Relaxed structures from a DFT study of the reaction AlI3* → AlI2* + I* on Al-terminated θ-CuAl2(001) precovered with 1.1 iPr-amd per nm²

They can include metastable forms and reference structures, such as a clean host or a free molecule. Learned potentials proposed many of the starting structures, and made any amorphous part.

A slab (Al80C16Cu30H34N4), relaxed in rev-vdW-DF2 with the first 60 atoms held:
164
Lattice="13.5152 0 0 0 13.5152 0 0 0 25" pbc="T T F"
Al 2.275 0.068 6
Al 5.474 0.428 6
Al 13.447 2.275 6
Al 3.131 2.635 6
Al 7.681 2.771 6
Al 10.88 3.131 6
Al 5.338 4.978 6
Al 8.537 5.338 6
Al 13.087 5.474 6
Al 2.771 5.834 6
Al 10.744 7.681 6
Al 0.428 8.041 6
Al 4.978 8.177 6
Al 8.177 8.537 6
Al 2.635 10.384 6
Al 5.834 10.744 6
Al 10.384 10.88 6
Al 0.068 11.24 6
Al 8.041 13.087 6
Al 11.24 13.447 6
Cu 0 0 7.218
Cu 9.461 1.352 7.218
Cu 5.406 2.703 7.218
Cu 1.352 4.055 7.218
Cu 10.812 5.406 7.218
Cu 6.758 6.758 7.218
Cu 2.703 8.109 7.218
Cu 12.164 9.461 7.218
Cu 8.109 10.812 7.218
Cu 4.055 12.164 7.218
Al 3.987 0.924 8.435
Al 7.186 1.284 8.435
Al 11.736 1.419 8.435
Al 1.419 1.779 8.435
Al 9.393 3.627 8.435
Al 12.591 3.987 8.435
Al 3.627 4.122 8.435
Al 6.826 4.482 8.435
Al 1.284 6.33 8.435
Al 4.482 6.69 8.435
Al 9.033 6.826 8.435
Al 12.232 7.186 8.435
Al 6.69 9.033 8.435
Al 9.889 9.393 8.435
Al 0.924 9.529 8.435
Al 4.122 9.889 8.435
Al 12.096 11.736 8.435
Al 1.779 12.096 8.435
Al 6.33 12.232 8.435
Al 9.529 12.591 8.435
Cu 0 0 9.653
Cu 9.461 1.352 9.653
Cu 5.406 2.703 9.653
Cu 1.352 4.055 9.653
Cu 10.812 5.406 9.653
Cu 6.758 6.758 9.653
Cu 2.703 8.109 9.653
Cu 12.164 9.461 9.653
Cu 8.109 10.812 9.653
Cu 4.055 12.164 9.653
Al 2.266 0.123 10.772
Al 5.451 0.445 10.841
Al 13.439 2.295 10.822
Al 3.12 2.648 10.78
Al 7.672 2.824 10.766
Al 10.895 3.148 10.833
Al 8.527 5.343 10.774
Al 13.081 5.455 10.839
Al 2.847 5.819 10.764
Al 10.735 7.67 10.819
Al 0.43 8.004 10.788
Al 4.995 8.157 10.848
Al 8.203 8.515 10.804
Al 2.606 10.4 10.798
Al 5.834 10.72 10.773
Al 10.405 10.928 10.808
Al 0.073 11.251 10.819
Al 8.007 13.099 10.781
Al 11.245 13.483 10.834
Al 5.372 4.977 10.864
Cu 9.435 1.431 12.139
Cu 1.335 4.066 12.094
Cu 2.775 8.113 12.134
Cu 12.166 9.48 12.128
Cu 8.146 10.825 12.107
Cu 4.03 12.233 12.125
Cu 0.017 0.069 12.155
Cu 5.42 2.744 12.158
Cu 10.848 5.358 12.19
Cu 6.742 6.739 12.154
Al 3.682 1.069 12.979
Al 7.142 1.171 12.986
Al 11.747 1.627 13.017
Al 8.988 3.792 13.004
Al 3.612 4.244 13.009
Al 1.344 6.347 13.046
Al 12.357 7.178 13.01
Al 4.243 9.946 12.978
Al 9.026 6.806 13.113
Al 6.712 9.063 13.063
Al 9.871 9.303 13.056
Al 0.947 9.553 13.066
Al 12.046 11.791 13.079
Al 1.745 12.06 13.054
Al 6.33 12.208 13.089
Al 9.556 12.639 13.073
Al 1.148 1.984 13.417
Al 12.717 4.121 13.406
Al 4.53 6.781 13.352
Al 6.439 4.681 13.588
H 3.505 8.53 14.977
H 7.373 2.386 15.218
H 1.9 0.488 15.254
N 0.947 2.29 15.334
N 13.072 4.177 15.334
H 11.419 5.379 15.295
N 4.684 6.901 15.301
H 5.612 2.227 15.492
N 5.961 4.934 15.514
H 13.294 6.891 15.843
C 3.874 8.009 15.882
C 6.564 2.521 15.957
C 0.386 3.334 15.97
H 8.599 4.368 16.041
H 2.123 6.737 16.029
C 1.568 1.155 16.075
C 12.135 5.068 16.081
C 5.264 5.96 16.056
H 5.566 9.36 16.052
H 13.208 0.071 16.203
H 3.465 2.198 16.324
C 6.53 3.953 16.484
H 10.836 3.421 16.646
C 12.709 6.383 16.622
C 2.588 7.564 16.589
H 1.873 8.402 16.601
C 4.676 9.078 16.634
H 4.051 9.979 16.745
H 6.773 1.832 16.79
C 0.537 0.336 16.857
H 3.452 0.524 16.921
C 2.857 1.449 16.856
C 7.931 4.382 16.916
H 11.873 7.046 16.897
C 11.292 4.308 17.11
H 1.001 12.917 17.211
H 7.946 5.402 17.328
C 0.8 3.613 17.399
H 1.876 3.845 17.392
H 5.875 3.915 17.364
H 10.487 4.964 17.469
H 13.345 6.266 17.51
C 5.088 6.005 17.562
H 2.731 7.237 17.629
H 5.003 8.778 17.64
H 0.138 0.864 17.736
H 8.335 3.69 17.671
H 0.283 4.471 17.823
H 2.68 1.8 17.882
H 4.387 5.218 17.886
H 4.686 6.958 17.891
H 11.862 3.98 17.989
H 0.65 2.753 18.062
H 6.036 5.845 18.09
